First-principles data

A 2D sheet of SnBiSbTe<sub>4</sub> was studied in DFT-PBE, where its formation energy equals -0.21 eV/atom. rhombohedral ordered Mg<sub>0.4</sub>Zn<sub>0.6</sub>O (No. 160) (biaxial ε<sub>∥</sub> = -2.25%, (11-20) plane) was studied in DFT-PBEsol, where its V/N equals 11.6 Å^3/atom. Within DFT-PBE, tetragonal ordered Sn<sub>0.5</sub>Ge<sub>0.5</sub> (No. 119) (biaxial ε<sub>∥</sub> = +1%, (110) plane) is found to have a V/N of 24.1 Å^3/atom. Within DFT-PBE, spinel cadmium indate (No. 227) (biaxial ε<sub>∥</sub> = -3%, (110) plane) is found to have a computed min. direct gap of 1.027 eV. Within DFT-PBE, rhombohedral LiAgF<sub>2</sub> (No. 166) (-1% axial strain in the [1-100] direction) is found to have a cell parameter a of 3.023 Å, a lattice constant c of 18.91 Å, a ρ of 5.053 g/cc, a mean NN distance of 2.051 Å, a distance from fluorine to the closest atom in its first coordination shell of 2.041 Å and a longest F bond length in the first coordination shell of 2.079 Å. Sc3YB2N6 (Cm) was studied in DFT-PBEsol, where its formation energy equals -1.34 eV/atom. Pt7Cu3 (C2) was studied in DFT-r2SCAN, where its density of electronic states g(E) within roughly 0.2 eV on either side of the Fermi level equals 1.125 states/eV per atom. Within DFT-PBEsol, Sn5S2Se3 (C2/m) is found to have a formation energy of -0.45 eV/atom.